Computed values

Q: What does r2SCAN+rVV10 shifted to the HSE06 gap give for UO2Cl2·H2O (P21/m)?
A: The photon energy at which the direct absorption coefficient reaches 1 μm⁻¹ is 4.45 eV, the calculated blueshift of the absorption onset from the bandgap is 0.22 eV, the photon energy at which the direct absorption coefficient reaches 10 μm⁻¹ is 4.61 eV, the 589 nm absorption coefficient due to k-conserving transitions is 0.00 per μm and the ideal solar cell efficiency for a 0.5 μm thick absorber with direct absorption only is 0.0 %.

Task: estimate the r2SCAN result for Li2MgHfSe4 (No. 10).
Answer: ΔHf -1.50 eV/atom